First-principles data

Compound & Space group & Functional & Volume [Å³ per atom] \\
\hline
Sc5CuAg4 & P4/mmm & r2SCAN & 19.3 \\
tantalum ditelluride (TaTe$_{2}$) & C2/m & r²SCAN+rVV10 & 27.6 \\
CaMg2BiAs & P3m1 & r²SCAN+rVV10 & 26.3 \\
IrPd$_{2}$Se$_{6}$ & C2/m & r²SCAN+rVV10 & 19.9 \\
SnLa$_{2}$O & P4/nmm & r²SCAN+rVV10 & 26.3 \\
Ni$_{4}$Hf$_{3}$Sb$_{4}$ & I$\bar{4}$2m & r2SCAN & 19.8 \\
Mn$_{13}$Ge$_{2}$ & P$\bar{1}$ & r2SCAN & 14.8 \\
HfBaOS$_{2}$ & P4/mmm & r2SCAN & 21.4 \\